Simulation summary

We ran DD-r2SCAN on a carbon interstitial neighboring substitutional gallium in Si (μ_tot(q = 0) = 1 μB, μ_tot(q = -1) = 0 μB, q = -1 in a metastable atomic configuration) (remark: such values missed their lab check) and found that its full width at half maximum of the emission band at 0 K for hole capture at charge -1 is 0.12 eV.
We ran DD-r2SCAN on interstitial N in monoclinic HfO2 (P21/c) (net spin 1 μB at charge 0 and 0 μB at charge -1) (remark: such values missed their lab check) and found that its emission FWHM at 0 K for electron capture in charge state 0 is 0.53 eV.
When interstitial N in 4H-SiC (P63mc) (net spin 1 μB at charge +2 and 0 μB at charge +1) is calculated with HSE06 (remark: such values missed their lab check), the emission FWHM at 0 K for electron capture in charge state +2 is 0.48 eV.
We ran DD-r2SCAN on interstitial Ir in beta-Si3N4 (P63/m) (net spin 0 μB at charge -1 and 1 μB at charge -2) (remark: one charge is never the lowest (negative U); such values missed their lab check) and found that its full width at half maximum of the emission band at 0 K for hole capture at charge -2 is 0.43 eV.